DFT results

r2SCAN predicts that an O atom (bonded to 3 In and 1 Zn; 2.51 Å from the defect) at interstitial H (charge -1; as H on metal; nearest metals In at 1.8 Å, In at 2.0 Å, In at 3.3 Å, Zn at 3.4 Å and Ga at 3.4 Å) in amorphous InGaZnO4 of low density (5.53 g/cm³) (remark: not checked against measurements; a learned potential made the glass; usually not the lowest form at this charge; without the cell's charged background, about 0.2 eV higher per unit of positive charge; with the core hole its sign may differ) has an initial-state chemical shift of the O 1s binding energy from its mean in the defect-free film of -0.05 eV and an initial-state O 1s core-level binding energy shift relative to the same atom in the defect-free structure of -0.10 eV.
PBEsol on HSE06 geometries gives the model's only O atom bonded to two Al and two Zn in the amorphous Al2O3 in a stack of a-Al₂O₃/a-In₃GaZn₂O₈ stack (remark: atoms' shifts narrowly missed their lab check; one small model of the interface; includes this model's interface dipole) an initial-state O 1s chemical shift referenced to the mean peak position inside the amorphous In₃GaZn₂O₈ layer of 0.23 eV.
r2SCAN predicts that an O atom (of a hydroxyl; neighbours Ga at 1.93 Å (which has 4 O), In at 2.17 Å (6 O); H at 0.986 Å; 0.99 Å from the defect) at interstitial H (charge -1; as a hydroxyl; nearest metals Ga at 2.4 Å, In at 2.6 Å, Ga at 2.6 Å, In at 3.0 Å and Zn at 3.1 Å) in amorphous 2:3:1 indium-gallium-zinc oxide (remark: not checked against measurements; a learned potential made the glass; metals trap two of the electrons, and in HSE06 such forms are almost never as stable as charge +1; without the cell's charged background, about 0.2 eV higher per unit of positive charge; with the core hole its sign may differ) has an initial-state chemical shift of the O 1s binding energy from its mean in the defect-free film of 0.10 eV and an initial-state O 1s core-level binding energy shift relative to the same atom in the defect-free structure of 1.20 eV.
r2SCAN gives an O atom (bonded to 1 In, 1 Ga and 2 Zn; 3.03 Å from the defect) at interstitial H (charge -1; as H on metal; nearest metals Zn at 1.7 Å, In at 1.9 Å, Zn at 2.7 Å, Ga at 2.9 Å and Zn at 3.4 Å) in amorphous 1:1:2 indium-gallium-zinc oxide (remark: not checked against measurements; a learned potential made the glass; usually not the lowest form at this charge; includes a lasting rearrangement of the glass; without the cell's charged background, about 0.2 eV higher per unit of positive charge; with the core hole its sign may differ) an initial-state chemical shift of the O 1s binding energy from its mean in the defect-free film of 0.30 eV and an initial-state O 1s core-level binding energy shift relative to the same atom in the defect-free structure of 0.03 eV.
r2SCAN predicts that an O atom (bonded to 2 In and 1 Zn; 3.26 Å from the defect) at interstitial H (charge -1; as H on metal; nearest metals Zn at 1.6 Å, In at 2.0 Å, Zn at 3.0 Å, Ga at 3.1 Å and Zn at 3.2 Å) in amorphous 5:1:6 indium-gallium-zinc oxide (remark: not checked against measurements; a learned potential made the glass; usually not the lowest form at this charge; without the cell's charged background, about 0.2 eV higher per unit of positive charge; with the core hole its sign may differ) has an initial-state chemical shift of the O 1s binding energy from its mean in the defect-free film of -0.58 eV and an initial-state O 1s core-level binding energy shift relative to the same atom in the defect-free structure of -0.53 eV.
r2SCAN gives an O atom (bonded to 1 Ga and 2 Zn; 2.98 Å from the defect) at an O vacancy (charge +2; the missing O was bonded to 1 Ga and 3 Zn; nearest metals Zn at 1.8 Å, Zn at 2.3 Å, Zn at 2.3 Å, Ga at 2.3 Å and Ga at 3.2 Å) in amorphous In-Ga-Zn oxide (In:Ga:Zn = 1:1:4) (remark: not checked against measurements; a learned potential made the glass; includes a lasting rearrangement of the glass; without the cell's charged background, about 0.2 eV higher per unit of positive charge; with the core hole its sign may differ) an initial-state chemical shift of the O 1s binding energy from its mean in the defect-free film of -0.34 eV and an initial-state O 1s core-level binding energy shift relative to the same atom in the defect-free structure of -0.57 eV.
r2SCAN predicts that an O atom (bonded to 1 In and 2 Ga; 2.96 Å from the defect) at an O vacancy (charge +2; the missing O was bonded to 1 In and 2 Ga; nearest metals In at 1.8 Å, Ga at 2.1 Å, Ga at 2.9 Å, Zn at 3.2 Å and Ga at 3.3 Å) in amorphous 1:2:1 indium-gallium-zinc oxide (remark: not checked against measurements; a learned potential made the glass; without the cell's charged background, about 0.2 eV higher per unit of positive charge; with the core hole its sign may differ) has an initial-state chemical shift of the O 1s binding energy from its mean in the defect-free film of 0.08 eV and an initial-state O 1s core-level binding energy shift relative to the same atom in the defect-free structure of 0.14 eV.
r2SCAN gives an O atom (bonded to 2 In and 1 Ga; 3.24 Å from the defect) at an O vacancy (charge +2; the missing O was bonded to 1 In and 2 Ga; nearest metals Ga at 2.6 Å, In at 2.7 Å, Ga at 3.1 Å, Ga at 3.3 Å and Zn at 3.4 Å) in amorphous In-Ga-Zn oxide (In:Ga:Zn = 1:4:1) (remark: not checked against measurements; a learned potential made the glass; includes a lasting rearrangement of the glass; without the cell's charged background, about 0.2 eV higher per unit of positive charge; with the core hole its sign may differ) an initial-state chemical shift of the O 1s binding energy from its mean in the defect-free film of 0.21 eV and an initial-state O 1s core-level binding energy shift relative to the same atom in the defect-free structure of 0.09 eV.
r2SCAN predicts that an O atom (bonded to 3 In; to 3 In and 1 Zn without the defect; 1.83 Å from the defect) at an O vacancy (charge +2; the missing O was bonded to 3 In; nearest metals In at 2.1 Å, In at 2.2 Å, In at 2.3 Å, In at 3.2 Å and In at 3.3 Å) in amorphous In-Ga-Zn oxide (In:Ga:Zn = 3:1:1) (remark: not checked against measurements; a learned potential made the glass; without the cell's charged background, about 0.2 eV higher per unit of positive charge; with the core hole its sign may differ) has an initial-state chemical shift of the O 1s binding energy from its mean in the defect-free film of 0.24 eV and an initial-state O 1s core-level binding energy shift relative to the same atom in the defect-free structure of 0.44 eV.
r2SCAN gives an O atom (bonded to 4 Zn; 2.90 Å from the defect) at interstitial H (charge -1; as H on metal; nearest metals Zn at 1.7 Å, Zn at 1.7 Å, In at 2.6 Å, Zn at 2.8 Å and Zn at 3.0 Å) in amorphous indium zinc oxide with an atomic In:Zn ratio of 1:3 (remark: not checked against measurements; a learned potential made the glass; usually not the lowest form at this charge; includes a lasting rearrangement of the glass; without the cell's charged background, about 0.2 eV higher per unit of positive charge; with the core hole its sign may differ) an initial-state chemical shift of the O 1s binding energy from its mean in the defect-free film of 0.03 eV and an initial-state O 1s core-level binding energy shift relative to the same atom in the defect-free structure of -0.08 eV.
r2SCAN gives an O atom (bonded to 2 Ga and 1 Zn; 3.12 Å from the defect) at an O vacancy (charge 0; the missing O was bonded to 1 In, 1 Ga and 1 Zn; nearest metals Zn at 1.5 Å, Ga at 1.6 Å, In at 2.5 Å, Ga at 3.1 Å and Ga at 3.1 Å) in amorphous 1:3:2 indium-gallium-zinc oxide (remark: not checked against measurements; a learned potential made the glass; with the core hole its sign may differ) an initial-state chemical shift of the O 1s binding energy from its mean in the defect-free film of -0.21 eV and an initial-state O 1s core-level binding energy shift relative to the same atom in the defect-free structure of 0.06 eV.
r2SCAN gives an O atom (bonded to 4 In; 2.76 Å from the defect) at an O vacancy holding one H (charge +1; as H on metal; the missing O was bonded to 2 In, 1 Ga and 1 Zn; nearest metals Zn at 2.0 Å, In at 2.1 Å, Ga at 2.3 Å, In at 2.5 Å and Zn at 3.2 Å) in amorphous 3:1:2 indium-gallium-zinc oxide (remark: not checked against measurements; a learned potential made the glass; without the cell's charged background, about 0.2 eV higher per unit of positive charge; with the core hole its sign may differ) an initial-state chemical shift of the O 1s binding energy from its mean in the defect-free film of -0.15 eV and an initial-state O 1s core-level binding energy shift relative to the same atom in the defect-free structure of 0.15 eV.
r2SCAN gives an O atom (bonded to 1 In and 3 Zn; 3.93 Å from the defect) at an O vacancy (charge +2; the missing O was bonded to 3 In and 2 Zn; nearest metals Zn at 2.2 Å, In at 2.4 Å, In at 2.4 Å, Zn at 2.4 Å and In at 2.6 Å) in amorphous indium zinc oxide with an atomic In:Zn ratio of 1:2 (remark: not checked against measurements; a learned potential made the glass; without the cell's charged background, about 0.2 eV higher per unit of positive charge; with the core hole its sign may differ) an initial-state chemical shift of the O 1s binding energy from its mean in the defect-free film of 0.39 eV and an initial-state O 1s core-level binding energy shift relative to the same atom in the defect-free structure of 0.20 eV.
r2SCAN predicts that an O atom (bonded to 2 In and 2 Ga; 3.73 Å from the defect) at interstitial H (charge +1; as a hydroxyl; nearest metals Ga at 2.4 Å, Ga at 2.4 Å, Ga at 2.7 Å, Ga at 2.8 Å and Ga at 3.0 Å) in amorphous indium gallium oxide with an atomic In:Ga ratio of 1:2 (remark: not checked against measurements; a learned potential made the glass; includes a lasting rearrangement of the glass; without the cell's charged background, about 0.2 eV higher per unit of positive charge; with the core hole its sign may differ) has an initial-state chemical shift of the O 1s binding energy from its mean in the defect-free film of -0.08 eV and an initial-state O 1s core-level binding energy shift relative to the same atom in the defect-free structure of -0.06 eV.
r2SCAN gives an O atom (bonded to 2 Ga and 2 Zn; 2.66 Å from the defect) at an O vacancy holding two H (charge 0; as two H on metals; the missing O was bonded to 2 Ga and 2 Zn; nearest metals Zn at 1.8 Å, Ga at 2.0 Å, Ga at 2.1 Å, Zn at 2.3 Å and Ga at 3.3 Å) in amorphous gallium zinc oxide with an atomic Ga:Zn ratio of 5:1 (remark: not checked against measurements; a learned potential made the glass; with the core hole its sign may differ) an initial-state chemical shift of the O 1s binding energy from its mean in the defect-free film of -0.55 eV and an initial-state O 1s core-level binding energy shift relative to the same atom in the defect-free structure of -0.02 eV.
r2SCAN gives an O atom (bonded to 1 Ga and 3 Zn; 2.96 Å from the defect) at an O vacancy holding one H (charge -1; as H on metal; the missing O was bonded to 1 In, 1 Ga and 1 Zn; nearest metals Ga at 2.1 Å, Zn at 2.3 Å, Zn at 3.1 Å, In at 3.4 Å and Zn at 3.5 Å) in amorphous 1:3:6 indium-gallium-zinc oxide (remark: not checked against measurements; a learned potential made the glass; it may ionize in a larger cell; metals trap two of the electrons, and in HSE06 such forms are almost never as stable as charge +1; without the cell's charged background, about 0.2 eV higher per unit of positive charge; with the core hole its sign may differ) an initial-state chemical shift of the O 1s binding energy from its mean in the defect-free film of 0.28 eV and an initial-state O 1s core-level binding energy shift relative to the same atom in the defect-free structure of -0.08 eV.